Simulation summary

1. Ga₂FeTe₄ (P4̄2m): SCAN (remark: doubtful: it includes the strain energy of another functional's geometry) formation energy -0.2 eV per atom
2. cementite-type tricobalt carbide, -2.4% [100] uniaxial strain: DFT (PBEsol) volume 9 Å³ per atom
3. MoIr (R-3m): MACE-MPA-0 (machine-learned potential) elastic constant C44 141.5 GPa, Poisson's ratio (Hill average) 0.299, longitudinal speed of sound in a polycrystal 5.522 km/s, transverse speed of sound in a polycrystal 2.956 km/s, elastic Debye temperature 398.5 K
4. SnHfGe₃SiN₈ (Pm): DFT (PBE) volume 14 Å³ per atom
5. WVSeTe3 (P3m1): rev-vdW-DF2 density 8.029 g/cm³, mean distance to the nearest neighbour 2.652 Å, lattice constant a 3.496 Å, lattice constant c 13.61 Å, mean distance from the V site to its 6 nearest neighbours 2.610 Å
6. CsLiSO (P3m1), on the lattice of RbLiSO: AM05 electron effective mass 0.74 electron masses
7. AlIn₂As₃ (I4̄m2): DFT (PBEsol) volume 26 Å³ per atom
8. PbSiCSn (P3m1): r2SCAN meta-GGA density of states within about 0.4 eV of the Fermi level 0.305 states/eV per atom
9. tin(IV) oxide (SnO₂) (P6₃mc): PBE+D3(BJ) density 6.286 g/cm³, mean distance to the nearest neighbour 2.117 Å, lattice constant a 3.232 Å, lattice constant c 8.804 Å, mean distance from the O site to its 3 nearest neighbours 2.118 Å; vs lab value: SnO2 (phase not stated): density 6950 kg/m³ (tetragonal)
10. wolfram (W): rev-vdW-DF2 density of states within about 0.2 eV of the Fermi level 0.463 states/eV per atom, mean Fermi velocity 8.254 10⁵ m/s, shear modulus (Hill average) 151.1 GPa, Young's modulus (Hill average) 391.9 GPa, elastic constant C11 543.6 GPa, elastic constant C12 211.1 GPa; vs lab value: shear modulus 158 GPa, Young's modulus 400 GPa (bcc), C11 523.3 GPa (single crystal, 300 K, adiabatic), C12 204.53 GPa (bcc, single crystal, 300 K, adiabatic)
11. ordered HgS₀.₅Se₀.₅ (P4̄m2), -0.5% [001] uniaxial strain: DFT (PBE) volume 29 Å³ per atom
12. RuCo2Pd (P4/mmm): DFT (PBEsol) (remark: doubtful) formation energy 0.3 eV per atom